DFT results

The solute Co on the (0001) surface of Ru (P63/mmc) (unreconstructed, with the A step (close-packed, with a square microfacet), on the vicinal (01-19) surface with terraces 10.5 Å wide on average, between A and B steps in turn, one Co per 8.1 Å of step, with Co in place of a top-layer Ru atom in the terrace's middle) was studied in r2SCAN+rVV10 on rescaled PBEsol geometries (remark: this functional magnetizes the slab; a lower electronic state may be missing), where its local magnetic moment on Co equals 1.9 Bohr magnetons.

Within r2SCAN on HSE06 geometries, the nitrogen–hydrogen complex ($\mathrm{N_{O}}$–$\mathrm{H_{i}}$) in theta-aluminium oxide (charge -1, spin 1/2, on the O site with 3 Al at a mean 1.83 Å, about Cs symmetry, nucleus: Al with 6 O at 1.78 to 2.03 Å, 4.69 Å from the atom with the most spin) (remark: this charge is never the stable one) is found to have a ²⁷Al nuclear quadrupole coupling constant (NQCC) of -8.37 MHz and a net spin within the atom's Voronoi cell of 0.013 electrons.

The reaction Si-O + CH3OH → Si-OCH3 + H-O of one molecule with one Si-O bond in HfSiO$_{4}$ (amorphous) (at one 1.59 Å bond picked for a low product, with the attacked Si bonded to 4 O, and the leaving O to 1 Si and 1 Hf at an angle of 103° to the bond, with the molecule beside it, before it reacts) was studied in r2SCAN+rVV10 (remark: a learned potential made the glass; other bonds change too), where its Si(attacked)–O(leaving) distance equals 1.59 angstrom, its internuclear distance r between the attacked silicon and the oxygen of the attacking molecule equals 3.45 angstrom, its interatomic distance between the reacting molecule's O and the migrating H equals 0.98 angstrom and its r(leaving O···transferred H) equals 3.14 angstrom.

Within r2SCAN+rVV10, a surface Ti atom (bonded to 4 O, and to 2 N of the adsorbate; 1.4 Å below the adsorbate-free surface's top heavy atom) beside the adsorbed product of the step OH* + N2H4 → NHNH2* + H2O on hydroxylated anatase TiO$_{2}$ (001) facet with 4.7 singly coordinated OH groups per nm² (coverage 0.78 per nm²) (remark: the real surface's full reconstruction is left out; the product may have lower forms) is found to have a shortest Ti–O bond length of 1.78 angstrom, a longest Ti-O bond distance of 2.05 angstrom, a minimum Ti–N bond distance to the adsorbed species of 1.97 angstrom and a largest Ti(surface)–N(adsorbate) bond distance of 2.14 angstrom.

an excess Ag atom in non-crystalline ZrSiO$_{4}$ (charge +1, mean over cells) was studied in DD-PBE0 on r2SCAN geometries (remark: not checked against measurements; a learned potential made the glass), where its overall barrier to travel 10 Å from the most stable position equals 1.67 eV.

*HCOOH → *COOH + *H on Mo(110) predosed with iodine to 5.3 atoms nm⁻² (1.12 nm² cell) was studied in optB88-vdW//rev-vdW-DF2 (remark: the same calculation in rev-vdW-DF2 missed its lab check on clean surfaces' barriers; the barrier may be too high, as the path starts above the reactants' lowest state; the layer rearranges into a higher form than its reference, and a lower one may exist; any barrier to entering the layer is left out), where its transition-state energy referenced to the vapour-phase reactant equals -0.41 eV.

the reaction AlH(dmap)* → AlH* + dmap* on Al-terminated NiAl(100) (dmap: 1-dimethylamino-2-propoxide) was studied in RPBE//rev-vdW-DF2 (remark: this method puts whole depositions too far uphill), where its ΔE of reaction with adsorbates at infinite separation equals -0.05 eV.

out-diffusion of B at the hexagonal MoSi$_{2}$(10$\bar{1}$1) surface terminated by Si (1.4 B atoms/nm², from its most stable site 2.15 to 4.3 Å deep to that up to 2.15 Å deep) was studied in r2SCAN+rVV10 on rescaled rev-vdW-DF2 geometries (remark: not checked against measurements; the saddle leads to a state with a displaced host atom; not the effective barrier, as the route passes a lower minimum that would trap the atom), where its energy of the saddle point relative to the starting site, without zero-point energy equals 0.68 eV.

An O atom (bonded to 3 In and 1 Ga; 3.77 Å from the defect) at an O vacancy holding one H (charge -1; as H on metal; the missing O was bonded to 1 In and 2 Ga; nearest metals Ga at 1.6 Å, Ga at 1.6 Å, In at 2.3 Å, In at 3.4 Å and Ga at 3.6 Å) in amorphous In-Ga oxide (In:Ga = 1:1) was studied in r2SCAN (remark: not checked against measurements; a learned potential made the glass; metals trap two of the electrons, and in HSE06 such forms are almost never as stable as charge +1; without the cell's charged background, about 0.2 eV higher per unit of positive charge; with the core hole its sign may differ), where its initial-state O 1s core-level shift (CLS) from the mean O binding energy in the defect-free film equals 0.45 eV and its O 1s binding energy shift in the initial-state approximation, relative to the same atom without the defect equals 0.02 eV.

Within HSE06 ΔSCF, an N atom (bonded to 1 H at 1.02 Å, 1 Si at 1.71 Å and 1 Ga at 1.89 Å; 3.9 Å from the defect's centre; 1.2 Å into the amorphous Si3N4 from the interface at the metal face (0001) of Al0.25Ga0.75N) at interstitial H (charge -1; 0.9 Å into the amorphous Si3N4 from the interface at the metal face (0001) of Al0.25Ga0.75N) in a stack of Si3N4 on the polar faces of Al0.25Ga0.75N (remark: atoms' shifts narrowly missed their lab check; one small model of the interface; a bond of the stack has broken) is found to have an E$_{B}$(N 1s, with defect) − E$_{B}$(N 1s, same atom without defect) of -2.95 eV.

The etch step *NH + HI(g) → I (held as an anion, near the surface but with no covalent bond to it) + *NH-H (HI splitting its H-I bond) on GaN(10$\bar{1}$0) with all top-layer Ga and N atoms singly terminated by NH$_{2}$ and H, respectively (0.99 nm² cell) was studied in r2SCAN+rVV10, where its slab valence band maximum (VBM) including surface states, relative to vacuum, before reaction equals -5.09 eV and its E$_{LUMO}$ (slab, before reaction, vs. vacuum) equals -2.53 eV.

The silicon–silicon complex ($\mathrm{Si_{C}}$–$\mathrm{Si_{C}}$) in 4H-silicon carbide (4H polytype, charge +1, spin 1/2, on the hexagonal site of C and the hexagonal site of C, about Cs symmetry, nucleus: Si with 4 Si at 2.17 to 2.22 Å, part of the defect and with the most spin, mean of 2 alike) was studied in r2SCAN on HSE06 geometries, where its net spin within the atom's Voronoi cell equals 0.164 electrons.

Within rev-vdW-DF2, an antiparallel bilayer of H-WTe2 on PtS2 in AbC AcA stacking (sites lettered from the bottom, anions in capitals, strained to a common lattice) (remark: not checked against measurements; sensitive to the choice of valence shells) is found to have a vdW gap d$_{vdW}$ (atomic plane to atomic plane) of 3.007 angstrom.

Within r2SCAN+rVV10, the reaction Ga* + 3 F* + Zn(C2H5)2(g) → GaF2(C2H5)(g) + ZnF(C2H5)(g) at the added Ga atom (originally bonded to 6 F) on GaF3(01-12) with one added GaF3 unit (2.01 nm² cell) (remark: this method missed its lab check on which materials etch) is found to have an overall reaction energy per atom removed of 2.27 eV.

V_O near the HfO$_{2}$/InP(001) interface (In-terminated InP) (3.3 Å into the amorphous HfO2 from interface 1, the upper cation-terminated (001) face of InP against HfO2, at a site bonded to 4 Hf) was studied in HSE06 (remark: one site in one model), where its net spin polarization N↑ − N↓ in charge state 0 equals 0.00 Bohr magnetons and its shortest Hf-Hf distance across the vacancy in charge state 0 equals 3.13 angstrom.

Within harmonic transition-state theory on rev-vdW-DF2, *SiH$_{3}$N(CH$_{3}$)$_{2}$ decomposition to *N(CH$_{3}$)$_{2}$ + *SiH$_{3}$ over the Si-terminated (111) facet of CoSi$_{2}$ already covered by 5.4 Co adatoms per nm² (1.12 nm² cell) (remark: this method missed its lab check on clean surfaces' barriers; may be too fast, as any rise to the separated fragments isn't counted) is found to have a log10 of the reactive sticking probability at 300 °C of 0.0.